Simulation summary

We ran r2SCAN+SOC on a chlorine substitutional on oxygen (next to 3 Ru) in Ru3IrO8 (space group #148) (1 in 16) and found that its average DOS within approximately ±0.4 eV of the Fermi level is 0.513 states/eV per atom.

When a neutral gold vacancy defect (site 1 of 2) in PdAu3 (space group #139) (32-atom cell) is calculated with DFT (r2SCAN), the average DOS within approximately ±0.4 eV of the Fermi level is 0.311 states/eV per atom.

When orthorhombic PtSi (space group #62) is calculated with PW91, the average DOS within approximately ±0.4 eV of the Fermi level is 0.255 states/eV per atom.

When ordered Sn0.25Ge0.75 (space group #186) is calculated with DFT-PBEsol, the average DOS within approximately ±0.4 eV of the Fermi level is 0.110 states/eV per atom.

When a neutral nickel vacancy defect in L12-ordered CoNi3 (32-atom cell) is calculated with DFT (r2SCAN) (remark: doubtful: the cells may be in different spin or electronic states, so their differences needn't come from the stated change), the average DOS within approximately ±0.4 eV of the Fermi level is 1.098 states/eV per atom, the spin polarization near the Fermi level is -75.48 %, the net spin magnetization integrated over the cell is 32.48 Bohr magnetons and the maximum local spin moment is 2.053 Bohr magnetons.

When BaAl5O9 (space group #194) is calculated with DFT-PBEsol (remark: doubtful), the average DOS within approximately ±0.4 eV of the Fermi level is 0.365 states/eV per atom.

When GeSi5C5Sn (space group #156) is calculated with DFT-PBEsol, the average DOS within approximately ±0.4 eV of the Fermi level is 0.141 states/eV per atom.

We ran DFT (r2SCAN) on a neutral interstitial nitrogen atom in YB6 (space group #221) (28-atom cell) and found that its average DOS within approximately ±0.4 eV of the Fermi level is 0.144 states/eV per atom.

When Ge7C (space group #12) is calculated with DFT (LDA), the average DOS within approximately ±0.4 eV of the Fermi level is 0.108 states/eV per atom.

When Hf2Ag (space group #139) is calculated with DFT-PBE, the average DOS within approximately ±0.4 eV of the Fermi level is 0.492 states/eV per atom.

We ran PBEsol+U on RuNbO4 (space group #65) and found that its average DOS within approximately ±0.4 eV of the Fermi level is 0.652 states/eV per atom, its spin polarization near the Fermi level is -8.19 % and its maximum local spin moment is 0.140 Bohr magnetons.

We ran PBE+D3(BJ) on Ti2NbSnS8 (space group #2) (remark: doubtful) and found that its average DOS within approximately ±0.4 eV of the Fermi level is 0.328 states/eV per atom.

When Ag (space group Fm-3m) is calculated with SCAN (remark: doubtful), the average DOS within approximately ±0.4 eV of the Fermi level is 0.261 states/eV per atom.

We ran LDA (VWN) on Ir3Te2Se4 (space group #8) and found that its average DOS within approximately ±0.4 eV of the Fermi level is 0.251 states/eV per atom.

When ordered Sn0.25Ge1.75C (space group #156) is calculated with DFT (LDA) (remark: doubtful), the average DOS within approximately ±0.4 eV of the Fermi level is 0.164 states/eV per atom.

When Bi substituting for Ti (site 2 of 2) in HfWTi2O8 (space group Cmm2) (1 in 4) is calculated with DFT-PBE, the average DOS within approximately ±0.4 eV of the Fermi level is 0.319 states/eV per atom, the spin polarization near the Fermi level is 47.41 %, the net spin magnetization integrated over the cell is 2.949 Bohr magnetons and the maximum local spin moment is 0.486 Bohr magnetons.

When a bismuth substitutional on indium in La3InN (space group #123) (under -1.2% of biaxial strain in the (001) plane, 25% Bi) is calculated with rSCAN, the average DOS within approximately ±0.4 eV of the Fermi level is 0.505 states/eV per atom.

When InGa2P2Sb (space group #156) is calculated with DFT-PBE, the average DOS within approximately ±0.4 eV of the Fermi level is 0.155 states/eV per atom.

We ran r2SCAN+SOC on C15 TaV2 (space group #227) and found that its average DOS within approximately ±0.4 eV of the Fermi level is 0.962 states/eV per atom.

We ran DFT (r2SCAN) on ZrTiGe2Si2 (space group #22) and found that its average DOS within approximately ±0.4 eV of the Fermi level is 0.332 states/eV per atom and its E_mix (ref. TiGeSi and ZrGeSi, both F222) is 29.96 meV/atom.

We ran DFT-PBE on a zinc substitutional on silicon (site 1 of 2) in TiNiSi2 (space group #25) (1 in 16) and found that its average DOS within approximately ±0.4 eV of the Fermi level is 0.526 states/eV per atom.

When a neutral interstitial carbon atom in Fe2VN3 (space group #156) (24-atom cell) is calculated with DFT (LDA) (remark: doubtful), the average DOS within approximately ±0.4 eV of the Fermi level is 0.603 states/eV per atom.

We ran AM05 on a cadmium substitutional on gold (5-fold site) in ThAu2Al2 (space group #67) (1 in 12) and found that its average DOS within approximately ±0.4 eV of the Fermi level is 0.407 states/eV per atom.

When a neutral silicon-on-cobalt antisite (next to 7 Si and 1 V) in VCoNiSi3 (space group #160) (36-atom cell) is calculated with DFT-PBEsol, the average DOS within approximately ±0.4 eV of the Fermi level is 0.514 states/eV per atom.